DFT results

compound, method, remark, "ΔE_seg (reference: same defect in bulk IrAl, negative = segregation favored) [eV]"
diffusion of the pair of substitutional Ru and a vacancy on Al sites along the Σ5 (310)[001] symmetric tilt grain boundary in CsCl-type IrAl, RPBE, not checked against measurements; not relaxed in its magnetic state, -0.75